{"compound": "(2×1) reconstruction of clean Si(001)", "system": "reaction Al(CH3)3(g) → Al(CH3)2* + CH3* (dissociative adsorption; the two halves go to neighbouring atoms of two dimers in one row) at whichever two nearby dimer atoms give the lowest path (bare Si and bare Si), lateral cell size 2.36 nm²", "method": "r²SCAN+rVV10", "remark": "a state with two lone dangling bonds may have a lower, spin-polarized form", "length of the new Al-Si bond in the product [Å]": 2.45, "length of the new C-Si bond in the product [Å]": 1.89}